| Formula | Space group | Theory | ΔHf [eV per atom] | experiment |
|---|---|---|---|---|
| PdSe2 | Pbcn | DFT (r2SCAN) | -0.2 | - |
| MgNi5As2 | Immm | DFT (r2SCAN) | -0.3 | - |
| LaNiCu2Al4 | R-3m | DFT (r2SCAN) | -0.4 | - |
| CsNa3U4Mo2O20 | P-1 | DFT (r2SCAN) | -2.8 | - |
| Ba3Mg2Zn4 | C2/m | DFT (r2SCAN) | -0.2 | - |
| Ca2Pd3Ge | R-3m | DFT (r2SCAN) | -0.8 | - |
| Ba2UTaS6 | R-3m | r2SCAN+rVV10 | -1.9 | - |
| CaCo9Si4 | I4/mcm | DFT (r2SCAN) | -0.3 | - |
| ScRh2Sn2 | Pmmn | DFT (r2SCAN) | -0.8 | - |
| wolframite-type FeWO4 | - | r2SCAN+U | -2.0 | formation enthalpy -1155 kJ/mol (298 K) |
| Na2Rh2US6 | C2/m | DFT (r2SCAN) | -1.2 | - |
| Sr2YMn2GaO7 | Ima2 | r2SCAN+U | -2.7 | - |
| MgPtIn5 | P4/mmm | DFT (r2SCAN) | -0.2 | - |
| VIr5 | Cmmm | DFT (r2SCAN) | -0.4 | - |
| YNb2Al4 | I4/mmm | DFT (r2SCAN) | -0.5 | - |
| LaCoN3 | Cmmm | DFT (r2SCAN) | -0.6 | - |
| NaLi2NpCl6 | R3 | DFT (r2SCAN) | -2.2 | - |
| Cs2PbV2O7 | R-3m | DFT (r2SCAN) | -2.3 | - |
| C9H6F3NOS | P2_1 | r2SCAN+rVV10 | -0.4 | - |
| CrCo2Ni | R-3m | DFT (r2SCAN) | 0.1 | - |
| GdZn | Pm-3m | DFT (r2SCAN) | -0.3 | - |
| SbO(PO4) | C2/c | DFT (r2SCAN) | -1.9 | - |
| Rb3Ba2UTe6 | C2/m | r2SCAN+rVV10 | -1.5 | - |
| PdAu2Ga8 | C2/m | DFT (r2SCAN) | -0.2 | - |